Computed values

Q: What does DFT-LDA give for HgTlInSnI4 (space group Cm, monoclinic) (remark: doubtful: it includes the strain energy of another functional's geometry)?
A: The E_mix (ref. HgTl2SnI4 and HgIn2SnI4, both C2/m) is 0.794 meV/atom.